Calculated properties

* (110) Hf5Rh4Zn surface in P4/mmm, No. 123, 9.3 Å thick film: PBEsol+DMFT calculated band gap 0.0 eV
* MgHf4N5 in I4/m: HSE12s calculated band gap 0.0 eV
* (100) BaCuAlSi2 surface in I-4m2, No. 119, 6.5 Å thick film: HSE06 hybrid DFT calculated band gap 0.0 eV
* (101) Ca3Ga2O6 surface in I4/mmm, No. 139, 3.7 Å thick film: HSE12 calculated band gap 4.2 eV
* CdAlCl4 in P-1, No. 2, two-dimensional crystal, thickness 1 layer: sX-LDA calculated band gap 3.5 eV
* Ga2Si2O7 in P21/c, (010) surface, 4.7 Å film: HSEsol calculated band gap 4.2 eV
* ordered PbS0.2Te0.8 in R-3m, No. 166: HSEsol calculated band gap 1.0 eV
* In3Al2N2P3 in Imm2, No. 44: HSE12s calculated band gap 1.0 eV
* (100) KHBr2 surface in I4/mcm, No. 140, 7.3 Å thick film: r2SCAN meta-GGA calculated band gap 5.5 eV
* (100) beta-TaNO surface in P2_1/c, No. 14, 4.9 Å thick film: DFT (PBEsol) calculated band gap 1.1 eV; vs expt.: bulk TaNO (P21/c): band gap 2.5 eV
* (100) LaHfNbN3 surface in P2_1/m, No. 11, 16.7 Å thick film: HSE06 hybrid DFT calculated band gap 0.0 eV
* SiS2, thin (010)-oriented layer, thickness: approx. 12 Å: HISS calculated band gap 4.1 eV
* HfZr2Ru3Ge2Si in Amm2: MVS calculated band gap 0.0 eV
* RbClF in I4/mmm, (110) surface, 8.4 Å film: DFT (PBEsol) calculated band gap 3.0 eV
* BaCo2B2 in I4/mmm: HSE06 hybrid DFT calculated band gap 0.0 eV
* Hf6MnAsP in P-6, No. 174: PBEsol+DMFT calculated band gap 0.0 eV
* (10-10) Cd2HgO3 surface in R-3m, No. 166, 4.9 Å thick film: HSE06 hybrid DFT calculated band gap 0.0 eV
* AlW4 in I4/m, No. 87: HSE06 hybrid DFT calculated band gap 0.0 eV
* SnPt2Se6 in P-31m, No. 162, two-dimensional crystal, 2L: r2SCAN+D3(BJ) calculated band gap 1.4 eV
* Rh4CoAl5 in P4/mmm: r2SCAN meta-GGA calculated band gap 0.0 eV
* ordered K2CuAs0.5Sb0.5 in Amm2, No. 38: RS-DDH calculated band gap 1.9 eV
* Zr2S in P-3m1, No. 164: r2SCAN+D3(BJ) calculated band gap 0.0 eV
* Re4CrSi3 in I4/mcm, No. 140: DFT-LDA calculated band gap 0.0 eV
* Ba2Sb2O7 in Cmcm, No. 63: HSE06 hybrid DFT calculated band gap 0.0 eV